Task: estimate the GGA-PBEsol result for the tungsten molybdenum carbide WMoC [R3m, No. 160].
Answer: resistivity times mean free path, ρλ (mean over directions) 8.293 10⁻¹⁶ Ω m², resistivity times mean free path, ρλ (in the basal plane) 7.287 10⁻¹⁶ Ω m², resistivity times mean free path, ρλ (along c) 11.45 10⁻¹⁶ Ω m², Poisson's ratio (Hill average) 0.306, longitudinal speed of sound in a polycrystal 6.195 km/s and transverse speed of sound in a polycrystal 3.274 km/s

Task: estimate the r²SCAN result for intermetallic NiRhAl2 [P4/mmm, No. 123].
Answer: resistivity times mean free path, ρλ (mean over directions) 11.15 10⁻¹⁶ Ω m², resistivity times mean free path, ρλ (in the basal plane) 11.59 10⁻¹⁶ Ω m², resistivity times mean free path, ρλ (along c) 10.38 10⁻¹⁶ Ω m², Poisson's ratio (Hill average) 0.298, longitudinal speed of sound in a polycrystal 6.629 km/s and transverse speed of sound in a polycrystal 3.557 km/s

Q: What does r²SCAN give for hcp Mg?
A: The resistivity times mean free path, ρλ (mean over directions) is 10.50 10⁻¹⁶ Ω m², the resistivity times mean free path, ρλ (in the basal plane) is 10.94 10⁻¹⁶ Ω m², the resistivity times mean free path, ρλ (along c) is 9.726 10⁻¹⁶ Ω m², the Poisson's ratio (Hill average) is 0.261, the longitudinal speed of sound in a polycrystal is 6.245 km/s and the transverse speed of sound in a polycrystal is 3.550 km/s.
Experimentally, Mg (P63/mmc) has a Poisson's ratio of 0.291 (A3, 298 K), a longitudinal speed of sound of 5.77 km/s (ultrasonic) and a transverse speed of sound of 3.05 km/s (drawn, annealed).